1. monoclinic MnNb2Se6 [C2/m]: HISS (remark: not the ground state) theoretical band gap Eg 0.00 eV
2. tetragonal Pb2TiO4 [I4/mmm], at 6 GPa: rSCAN theoretical band gap Eg 1.56 eV